r2SCAN+D3(BJ) run on MoOCl4 [I4, No. 79], Nb_Mo, 1-in-4 replacement finished: lattice constant a = 8.388 Å, lattice constant c = 4.019 Å, mean distance from the doped site to its nearest neighbour = 1.737 Å, change in volume per atom = 0.978 %